Simulation summary

WC predicts that PdNiSi₂(100) surface (P2₁) (13.6 Å thin film) (remark: doubtful: it includes the strain energy of another functional's geometry) has a specific surface energy of 1.30 J/m².
DFT-PBEsol predicts that D023 ZrAl₃(100) surface (4.0 Å thin film) has a specific surface energy of 1.87 J/m².
DFT (LDA) predicts that a (001)-oriented surface of galena (PbS) (14.8 Å thin film) (remark: doubtful: it includes the strain energy of another functional's geometry) has a specific surface energy of 0.35 J/m².
Measurements on SiO2 (quartz, P3121) find a mean surface energy of 0.78 J/m² (powder). PBEsol+D3(BJ) predicts that alpha-quartz SiO₂(0001) surface (9.1 Å thin film) (remark: doubtful: it includes the strain energy of another functional's geometry) has a specific surface energy of 2.43 J/m².